When a free-standing (10-10) slab, 1.84 nm thick, of trigonal Al3 Cu2 in P-3m1 (16 atomic planes, top and bottom surfaces terminated by aluminum) is calculated with r²SCAN (remark: this method missed its lab check on elements' work functions), the work function Φ is 4.38 eV.